Simulation summary

Mg10Pd9Au2 (P-3), (10-10) surface plane, alt. termination by DFT-r2SCAN → surface formation energy 1.23 J m-2
Cs2ZnO2 (Ibam) by DFT-r2SCAN → crystal density 5.32 g cm⁻³, decomposition energy (negative if stable) 33 meV/atom, cohesive energy 3.10 eV/atom